Computed values

r²SCAN+rVV10 gives Ca2Cu (space group Pnma, orthorhombic) a calculated density of 2.64 g/cm³, a ΔE vs. competing phases of -5 meV atom⁻¹, a cohesive energy per atom of 2.92 eV atom⁻¹ and a Fermi-level density of states of 0.70 per eV per atom.
hybrid DFT (HSE06) predicts that zinc hexafluorozirconate (ZnZrF6) (space group R-3, rhombohedral) has a calculated lowest direct bandgap of 8.67 eV.
the study of doping limits (r²SCAN, against HSE06's band edges) gives NaGaTe2 (space group I4/mcm, tetragonal) an n-type Fermi-level limit below EC of 0.079 eV and a p-type doping limit relative to the valence band maximum of -0.13 eV.
hybrid DFT (HSE06) gives In2SnO5 (space group Pnma) a calculated lowest direct bandgap of 2.71 eV, a calculated Eg (with SOC) of 2.56 eV, a calculated density of 7.11 g/cm³ and a ΔE vs. competing phases of 84 meV atom⁻¹.
r²SCAN+rVV10 predicts that Y12Ni6Pb (space group Im-3, cubic) (remark: the magnetic order is undecided) has a largest local moment of 0.08 μ_B, a saturation magnetization of 0.04 T and an absolute DOS spin polarization at EF of 14 %.
DFT (r2SCAN) predicts that D03 Fe3Ga has an E_form of -0.06 eV atom⁻¹.
DFT (r2SCAN) predicts that the (0001) surface of HfZr3 (space group P63/mmc) (remark: on (0001), with the saddle 0.72 eV below the gas) has an Ea(H2O(g) dissociative adsorption, r2SCAN) of 0.00 eV.
r²SCAN+rVV10 gives Ca2Zn6Al (space group R-3m) an elastic shear modulus of 44 GPa and an elastic modulus (E) of 108 GPa.
r²SCAN+rVV10 gives Bi11In20WSe48 (space group P1) a calculated density of 6.28 g/cm³, a ΔE vs. competing phases of 111 meV atom⁻¹, a cohesive energy per atom of 3.22 eV atom⁻¹ and a Fermi-level density of states of 0.00 per eV per atom.
DFT (r2SCAN) predicts that YNbGe (space group P4/nmm, tetragonal) has a magnetic moment per atom of 0.23 μ_B/atom.
DFT (r2SCAN) predicts that the (110) surface of AlIr2O6 (space group P42/mnm) has a γ_surf of 1.74 J/m2.
DFT (r2SCAN) gives a Pt6CuSn(331) slab (space group Fm-3m, cubic) a γ_surf of 1.70 J/m2.